Calculated properties

interstitial H atom near the interface of Al2O3 with Al0.25Ga0.75N(0001), 5.0 Å into the Al0.25Ga0.75N from interface 2, the N face, (000-1), of Al0.25Ga0.75N against Al2O3, bonded to 1 N at charge +1, bonded to 2 Al + 1 Ga at charge -1 by r2SCAN meta-GGA (remark: one site in one model; the same calculation in HSE06 missed its lab check) -> ε(+1/-1) − E_VBM, Al0.25Ga0.75N 2.55 eV
tetragonal barium metatitanate (BaTiO3) (#99), tetragonal perovskite, pulled along [101] with every other stress component zero by RPBE (remark: in r2SCAN the structure is unstable, or nearly so, even before it's strained; the structure may change to another form before the highest stress) -> tensile Cauchy stress σ at a strain of 5.3% 2.57 GPa
4H-SiC (P63mc) with Mg on 1.56% of the Si sites (7.6×10²⁰ cm⁻³), periodic array of neutral dopants, site beside 4 C (quasi-cubic), at the undoped r2SCAN lattice, site symmetry 3m, no spin-orbit coupling by r2SCAN meta-GGA (remark: not checked against measurements; another form is close in energy, and other methods may prefer it; the valence band edge is ill-defined) -> change in energy with doping of the lowest level split from the top of the valence band, for minority spin -0.085 eV, spectral weight of the lowest sublevel of the split VB edge for minority spin 76 %, doping-induced energy shift of the second-lowest VBM sublevel, minority spin 0.513 eV, spectral weight of the second-lowest VBM-derived level (minority spin) 22 %
TiO2 (anatase, 16 f.u.) with Gd on 1 of the Ti sites and F on 1 of the O sites, most favorable arrangement found, P1 symmetry, no external stress, a ≤ b in the ideal anatase frame by DFT-LDA (remark: the same calculation in r2SCAN+rVV10 missed its lab check; functionals give different space groups; the cell is polar, so this may be a frozen ferroelectric's response) -> frequency of the a-polarised soft phonon 256 1/cm, soft-mode wavenumber along b 38 1/cm, polar soft-mode frequency ωSM along c 294 1/cm, fraction of the a-axis ionic permittivity due to the soft mode 0.53, fraction of the b-axis ionic permittivity due to the soft mode 0.41, soft-mode fraction of the ionic dielectric constant along c 0.14
aluminium nitride (AlN), O(N)–S(N) center, charge +1, spin 1/2, about C1 symmetry, nucleus: Al with 4 N at 1.88 to 1.91 Å, 3.25 Å from the atom with the most spin by r²SCAN on HSE06 geometries (remark: this charge is never the stable one) -> aluminum-27 nuclear quadrupole coupling eQV_zz/h -1.51 MHz, spin-up minus spin-down electron count in the atom's Voronoi cell 0.010 electrons
reaction MoO2(acac)2* → MoO2(CH3C(O)CC(CH3)O)(acac)* + H* on Mo(110) precovered with 3.4 C2H5 per nm², 1.75 nm² cell, acac: acetylacetonate by RPBE//rev-vdW-DF2 -> energy barrier for the surface reaction from the adsorbed initial state 0.76 eV, apparent activation barrier, referenced to the gas-phase reactant -0.15 eV, coverage-induced shift of the transition-state energy from its clean-surface value, both relative to the gas phase 1.89 eV
the reaction Hacac* → acac* + H* on Co/Si-terminated CoSi2(110), Hacac: acetylacetone (enol), acac: acetylacetonate by RPBE//rev-vdW-DF2 -> apparent activation barrier, referenced to the gas-phase reactant 0.70 eV
free pair of neutral hafnium and thallium atoms, lowest-energy state found, with respect to the isolated atoms by scalar-relativistic MP2 (remark: not checked against measurements; lacks spin-orbit coupling, which matters here) -> energy relative to the separated atoms at R = 1.2 Å 133.7 eV, energy relative to the separated atoms at R = 1.3 Å 88.20 eV, energy relative to the separated atoms at R = 1.4 Å 58.86 eV, energy relative to the separated atoms at R = 1.5 Å 39.63 eV, energy relative to the separated atoms at R = 1.8 Å 11.73 eV, energy relative to the separated atoms at R = 2 Å 4.697 eV
monoclinic hafnium(IV) oxide (#14), Mg(Hf)–W(Hf) center, charge +1, spin 1/2, about C1 symmetry, nucleus: Mg with 7 O at 2.01 to 2.41 Å, part of the defect, 2.16 Å from the atom with the most spin by HSE06 hybrid DFT (remark: this charge is never the stable one; the isotropic part lacks core polarization) -> ²⁵Mg HFC principal component Aii (smallest in magnitude) 1.66 MHz, intermediate-magnitude principal value of the ²⁵Mg hyperfine tensor 2.40 MHz, largest-magnitude ²⁵Mg A-tensor eigenvalue 2.44 MHz
amorphous SiO2 with 4.1 OH per nm², band of the antisymmetric C-H stretch of CH3 bonded to Si (4 modes per cell) at the reacting site after the step O-H* + SiMe3(OMe) → O-SiMe2(OMe)* + CH4, 1.5 nm² cell by rev-vdW-DF2 (remark: not checked against measurements; one small patch, and a learned potential made the glass; the product may have lower forms) -> infrared intensity per cell for polarization perpendicular to the surface 1.9 km/mol
zero-bias junction of FE Hf0.5Zr0.5O2(001) (Pca2_1) with N-terminated TiN(111) on both sides, 8 cation planes thick, ordered alloy, rock-salt TiN strained to fit the film, abrupt single-domain model, polarization counted from cubic fluorite, with 1 O removed for each outermost cation at its top interface, polarized away from the top interface by r²SCAN+rVV10 (remark: not checked against measurements) -> electric field in the film perpendicular to the interfaces (positive in the polarisation direction) 12.4 MV/cm
trigonal Te (P3121), interstitial Pt by r²SCAN+rVV10 -> Q_Bader(Pt), q = 0 -0.50 e